short-circuited metal-ferroelectric-metal stack of orthorhombic Pca2_1 ZrO2(001) with NiO2-terminated LaNiO3(001) on both sides, thickness 8 cation planes, electrode cubic perovskite LaNiO3 matched to the film lattice, ideal abrupt monodomain model, polarization measured from the cubic fluorite reference / spin-polarized r²SCAN+rVV10 on geometries relaxed without spin (remark: the same calculation in r2SCAN+rVV10 missed its lab check; the electrode is strained by up to 5.7%; an electrode reconstructed; sensitive to spin; carriers spilled into the film in r2SCAN+rVV10, so barriers and fields reflect a pinned band edge, not the interface; includes any change in the interface's bonding) / change in the electron barrier on polarization switching (pointing away from the electrode minus toward it) 0.07 eV
amorphous InGaO_x (In/Ga = 1/1), In atom (bonded to 5 O; to 6 O without the defect; 3.82 Å from the defect) at an O vacancy holding one H (charge +1; as H on metal; the missing O was bonded to 3 In and 1 Ga; nearest metals In at 2.0 Å, In at 2.1 Å, Ga at 2.4 Å, In at 2.6 Å and In at 3.8 Å) / r²SCAN (remark: such values missed their lab check, which had only other elements; a learned potential made the glass) / quadrupole coupling C_Q of ¹¹⁵In 351 MHz / field-gradient asymmetry η 0.61